Simulation summary

formula & symmetry & theory & result \\
\hline
CsHgAsS$_{3}$ & P2$_{1}$/c & r2SCAN+rVV10 & electron effective mass 0.48 mₑ \\
Sr$_{3}$Ni$_{2}$Ge$_{4}$ & C2/m & r²SCAN & Drude plasma energy ħΩ_p 3.59 eV; rms band velocity at the Fermi level 5.61 ×10⁵ m/s; ρ·λ 23.3 ×10⁻¹⁶ Ω m²; smallest principal plasma frequency 0.97 eV; maximum plasma frequency 4.93 eV; resistivity scaling figure of merit ρλ for the best axis 12.7 ×10⁻¹⁶ Ω m² \\
Zr$_{2}$Ru$_{5}$GaB$_{2}$ & P4/mbm & r²SCAN & d$_{NN}$(Ru–B) 2.20 angstrom; d$_{NN}$(Ru–Ga) 2.61 angstrom; d$_{NN}$(Zr–B) 2.64 angstrom \\
SrLa$_{14}$Y & P4/mmm & r²SCAN & shortest La–La bond length 3.68 angstrom; d$_{NN}$(La–Y) 3.79 angstrom; d$_{NN}$(Sr–La) 3.82 angstrom \\
YPd$_{5}$As$_{2}$ & Immm & r²SCAN & average Bader volume per Y atom 16.1 Å3; average Bader volume per Pd atom 17.7 Å3; average Bader volume per As atom 16.8 Å3 \\
CaPd$_{4}$Sn$_{6}$ & I$\bar{4}$2m & r²SCAN & average Bader volume per Ca atom 14.6 Å3; average Bader volume per Pd atom 20.9 Å3; average Bader volume per Sn atom 25.1 Å3 \\
Hf$_{3}$Co$_{2}$RhGa$_{3}$ & P$\bar{6}$2m & r²SCAN & PDOS(E$_{F}$) of hafnium 5d orbitals per eV per atom of Hf 0.60; PDOS(E$_{F}$) of cobalt 3d orbitals per eV per atom of Co 0.61; PDOS(E$_{F}$) of rhodium 4d orbitals per eV per atom of Rh 0.82; PDOS(E$_{F}$) of gallium 4s orbitals per eV per atom of Ga 0.021; PDOS(E$_{F}$) of gallium 4p orbitals per eV per atom of Ga 0.50 \\
LaNiPdGa & P$\bar{6}$m2 & r²SCAN & unscreened Drude ħω_p 4.77 eV; minimum unscreened plasma energy over polarizations 3.69 eV; energy of the lowest-lying plasmon 12.60 eV; solar-weighted absorptance of an optically thick sample 40 %; fraction of daylight transmitted by a 10-nm-thick film 30 %; bandwidth of hyperbolic dispersion 0.00 eV \\